DFT results

According to r²SCAN, orthorhombic Hf7AlC2N2 [Pmm2, No. 25] (+3% biaxial strain in the (001) plane, other dimensions held) has an average nearest-neighbour interatomic distance of 2.217 Å, a shortest bond length from Al to its first coordination sphere of 2.030 Å and a longest Al bond length in the first coordination shell of 2.096 Å. At the r²SCAN level, hexagonal CaAg2Ga3 intermetallic [P6/mmm, No. 191] (on the lattice of SrAg2Ga3) shows an average nearest-neighbour interatomic distance of 2.829 Å and a mean bond length between the Ca site and its 18 nearest neighbours of 3.463 Å. At the PBEsol level, rhombohedral palladium nickel fluoride PdNiF6 [R-3, No. 148] (spins 90° spiral) shows an average nearest-neighbour interatomic distance of 1.933 Å. According to HSE06, tetragonal Sr2Ca2AsBiO [I4mm, No. 107] (on the lattice of Sr2Ca2SbBiO) has an average nearest-neighbour interatomic distance of 2.805 Å and a mean bond length between the As site and its 9 nearest neighbours of 3.318 Å. At the HSE06 level, monoclinic lanthanum aluminum titanium oxide LaAlTiO5 [C2/c, No. 15] (+3% biaxial strain in the (001) plane, other dimensions held) shows an average nearest-neighbour interatomic distance of 1.890 Å, a shortest bond length from La to its first coordination sphere of 2.325 Å and a longest La bond length in the first coordination shell of 2.658 Å. According to r²SCAN, rhombohedral tantalum zinc carbide Ta2ZnC [R-3m, No. 166] (on the lattice of Mo2ZnC) has an average nearest-neighbour interatomic distance of 2.289 Å and a mean bond length between the Ta site and its 3 nearest neighbours of 2.136 Å. At the r²SCAN level, monoclinic strontium magnesium niobium oxide Sr2MgNbO6 [C2/m, No. 12] (+3% biaxial strain in the (001) plane, other dimensions held) shows an average nearest-neighbour interatomic distance of 2.146 Å, a shortest bond length from Nb to its first coordination sphere of 1.995 Å and a longest Nb bond length in the first coordination shell of 1.995 Å. At the r²SCAN level, rhombohedral scandium zirconium phosphide ScZrP2 [R-3m, No. 166] (+2.4% uniaxial strain along [0001], other dimensions held) shows an average nearest-neighbour interatomic distance of 2.672 Å, a shortest bond length from P to its first coordination sphere of 2.671 Å and a longest P bond length in the first coordination shell of 2.672 Å. According to HSE06, rhombohedral lithium lanthanum iron oxide LiLa2FeO6 [R-3, No. 148] (-3% biaxial strain in the (11-20) plane, other dimensions held) (remark: not the ground state) has an average nearest-neighbour interatomic distance of 1.949 Å, a shortest bond length from Li to its first coordination sphere of 1.945 Å and a longest Li bond length in the first coordination shell of 1.980 Å. At the r²SCAN level, tetragonal strontium yttrium oxide Sr2Y2O5 [P4/mmm, No. 123] (on the lattice of Sr2Sc2O5) shows an average nearest-neighbour interatomic distance of 2.209 Å and a mean bond length between the Y site and its 5 nearest neighbours of 2.074 Å. At the r²SCAN level, trigonal Nb2CN [P-3m1, No. 164] (+1.5% biaxial strain in the (10-10) plane, other dimensions held) shows an average nearest-neighbour interatomic distance of 2.213 Å, a shortest bond length from C to its first coordination sphere of 2.181 Å and a longest C bond length in the first coordination shell of 2.270 Å. According to r²SCAN, monoclinic VZn2 intermetallic [C2/m, No. 12] (on the lattice of VAu2) has an average nearest-neighbour interatomic distance of 2.797 Å and a mean bond length between the Zn site and its 12 nearest neighbours of 2.840 Å. At the r²SCAN level, monoclinic In4SiO8 [C2/m, No. 12] (on the lattice of Y4SiO8) shows an average nearest-neighbour interatomic distance of 1.979 Å and an average In-site bond length (first coordination sphere) of 2.401 Å. At the r²SCAN level, hexagonal platinum zinc germanide PtZn2Ge [P63/mmc, No. 194] (+3% biaxial strain in the (0001) plane, other dimensions held) shows an average nearest-neighbour interatomic distance of 2.585 Å, a shortest bond length from Zn to its first coordination sphere of 2.616 Å and a longest Zn bond length in the first coordination shell of 2.897 Å. According to r²SCAN, monoclinic nickel germanide Ni5Ge [C2/m, No. 12] (on the lattice of Pd5Ge) has an average nearest-neighbour interatomic distance of 2.463 Å and an average Ni-site bond length (first coordination sphere) of 2.786 Å. According to HSE06, SiO2 [P6322] (-2.4% uniaxial strain along [11-20], other dimensions held) has an average nearest-neighbour interatomic distance of 1.605 Å, a shortest bond length from O to its first coordination sphere of 1.602 Å and a longest O bond length in the first coordination shell of 1.610 Å.